First-principles data

Formula, Case, Functional, Remark, "Intrinsic coercive field for forward switching, from the steepest slope of the energy path [MV/cm]", "Ideal coercive field from the steepest point of the switching energy profile, backward [MV/cm]"
"La,Ta-codoped polar orthorhombic ZrO2 (Pca2₁) with 3.12% La and 3.12% Ta on the cation sites", "mechanically free, single SQS configuration Zr30LaTaO64, uniform polarization flip, spacer layers turn polar and polar layers turn into spacers", GGA-PBEsol, the same calculation in r2SCAN+rVV10 missed its lab check; the saddle didn't fully converge; another path to the same state is lower; real films switch at far lower fields, 13.5, 13.8
"Al,Ta-codoped polar orthorhombic HfO2 (Pca2₁) with 6.25% Al and 6.25% Ta on the cation sites", "σ = 0, Hf28Al2Ta2O64 SQS (one configuration), homogeneous P reversal through P4_2/nmc", GGA-PBEsol, the same calculation in r2SCAN+rVV10 missed its lab check; the tetragonal structure is distorted; real films switch at far lower fields, 11.9, 14.4